DFT results

We ran r2SCAN+rVV10 on Cmce BaB2Se6(001) on P-4m2 CdZnTe2(100) [zincblende (110)] and found that its interface separation energy is 0.28 J/m^2, its minimum interfacial distance is 2.87 Å and its interface dipole potential is -0.09 eV.
When Fm3̄m Ni(111)/Pnnm In₄Se₃(010) is calculated with r2SCAN+rVV10 (remark: this method failed a lab check: work of separation), the interface separation energy is 0.95 J/m^2.